Computed values

Compound  Case  Theory  Shortest bonded Mo–Cl distance [Å]  Longest Mo–Cl bond [Å]  Mo–OH bond length [Å]  Shortest Mo–OH2 bond length [Å]  Maximum Mo–O distance to coordinated water [Å]
[MoCl₃(OH)(H₂O)₂]⁻(aq)  oct., spin mult. 4  B3LYP-D4/C-PCM with no outer waters  2.447  2.474  2.030  2.241  2.268